DFT results

Q: What does LC-ωPBE give for Sr2Pb2S2TeSe (Pm) (remark: doubtful: it includes the strain energy of another functional's geometry)?
A: The energy of mixing from SrPbSSe and SrPbSTe in the R3m structure is 12.88 meV/atom.

Q: What does HSE06 give for monoclinic FeAsO4 (remark: not the ground state)?
A: The computed band gap is 3.80 eV.

Q: What does r²SCAN give for Pt_Sn in cubic BaSnO3 (1 in every 7 substituted)?
A: The computed widest gap near the Fermi level is 1.472 eV and the computed gap between filled and empty levels is 1.472 eV.
As measured, undoped BaSnO3 (perovskite, Pm-3m) has a band gap of 3.1 eV.

Q: What does r²SCAN give for a neutral Pd-on-Au antisite (next to 1 Al, 7 Au and 4 Pd) in PdAu3Al (C2/m) (30-atom cell)?
A: The density of states within about 0.4 eV of the Fermi level is 0.300 states/eV per atom.

Q: What does r²SCAN give for HfCrAl4(001) surface (#51) (slab thickness = 6.6 Å)?
A: The density of states within about 0.2 eV of the Fermi level is 0.396 states/eV per atom and the largest spin moment on one atom is 3.300 μB.

Q: What does r²SCAN give for a neutral He interstitial in NiB (Cmcm) (24-atom cell)?
A: The density of states within about 0.4 eV of the Fermi level is 0.288 states/eV per atom.

Task: estimate the r²SCAN result for an atomically thin sheet of Sb6STe8.
Answer: computed widest gap near the Fermi level 0.928 eV and computed gap between filled and empty levels 0.928 eV

Q: What does LDA give for a neutral H interstitial in Ba2NH (R3m) (28-atom cell) (remark: doubtful)?
A: The net spin moment of the cell is 0.002 μB and the largest spin moment on one atom is 0.000 μB.

Q: What does r²SCAN+SOC give for Zn_Ag in Zr2AuAg (#139) (1 in every 8 substituted)?
A: The density of states within about 0.4 eV of the Fermi level is 0.935 states/eV per atom.

Task: estimate the HSE06 result for MnHg15S16 (#217).
Answer: computed widest gap near the Fermi level 0.444 eV, computed gap between filled and empty levels 0.444 eV and largest spin moment on one atom 4.439 μB

Q: What does PBEsol give for N_O (site 3 of 4) in YScTi2O7 (#5) (14.3% N-doped)?
A: The net spin moment of the cell is 1 μB and the largest spin moment on one atom is 0.507 μB.

Q: What does r²SCAN give for Br_Te in La2AsTe (#160) (1 in every 13 substituted)?
A: The substitution energy is -0.05 eV.

Q: What does PBEsol give for Cu3TaNbO8 (#1) (remark: not the ground state)?
A: The bulk modulus is 114 GPa.

Q: What does HSE06 give for Cs2NaVO4 (#11)?
A: The energy of formation is -2.23 eV per atom.

Task: estimate the r²SCAN result for a neutral As interstitial in ZrPdAs (P31m) (27-atom cell).
Answer: density of states within about 0.4 eV of the Fermi level 0.444 states/eV per atom

Task: estimate the PBEsol result for V_O^0 in Ba4In2O (#11) (28-atom cell, μi = μi(pure element)).
Answer: defect formation energy 5.34 eV

Task: estimate the PBEsol+DMFT result for Pt_Rh (site 1 of 3) in Sr2Rh4CuSb3 (#21) (1 in every 12 substituted).
Answer: largest lasting moment of a d shell in the paramagnet 0.125 μB and largest instantaneous moment of a d shell 1.155 μB

Q: What does N12 give for TiNbPd14 (Cmmm)?
A: The energy of mixing from TiPd7 and NbPd7 in the I4/mmm structure is -3.942 meV/atom.

Task: estimate the HSE06 result for As_S in BaAl2S2Se2 (#66) (1 in every 8 substituted).
Answer: lattice constant a 6.115 Å, lattice constant b 11.37 Å, lattice constant c 11.22 Å, mean distance from the doped site to its 2 nearest neighbours 2.450 Å and change in volume per atom 0.816 %

Task: estimate the HSE06 result for CsAgTeS3(001) surface (#14) (slab thickness = 8.2 Å).
Answer: computed band gap 3.14 eV
Experiment gives bulk CsAgTeS3 (β-KAgTeS3 type) a band gap of 2.4 eV.

Q: What does HSE06 give for V_Ti^0 (site 1 of 4) in Ti5Mo3C2N2 (#5) (36-atom cell, μi = μi(pure element)) (remark: doubtful: it includes the strain energy of another functional's geometry)?
A: The defect formation energy is 3.35 eV.

Task: estimate the PBEsol result for V_Fe^0 (site 4 of 4) in Fe13Co3 (#123) (cell size N_atoms = 32).
Answer: density of states within about 0.4 eV of the Fermi level 0.889 states/eV per atom, spin polarisation near the Fermi level 7.52 %, net spin moment of the cell 69.43 μB and largest spin moment on one atom 2.534 μB

Task: estimate the r²SCAN+SOC result for the (100) surface of BaIrPdIn2 (P4/nmm) (4.7 Å film).
Answer: work function 2.77 eV

Task: estimate the r²SCAN result for Ti2MoCu(110) surface (#123) (slab thickness = 4.5 Å).
Answer: surface energy 2.10 J/m²